DFT results

marcasite-type RuTe₂ by r²SCAN (remark: doubtful: it includes the strain energy of another functional's geometry) -> E_f -0.40 eV per atom [measured: RuTe2 (pyrite type, Pa-3): formation enthalpy = -179 kJ/mol (298 K)]
Ga2AlP2Sb, (11-20) film, about 8 Å thick (on the ordered crystal's own axes), with Bi for the outermost Sb by HSE06@PBE -> E_vac − E_CBM 3.71 eV
Fe2PtNi (Pmmm), (110) surface, 4.2 Å film by PBE -> WF 4.85 eV
scheelite-type PbWO4 (I41/a), (001) surface, 11.6 Å film by LDA -> E_surf 0.41 J/m^2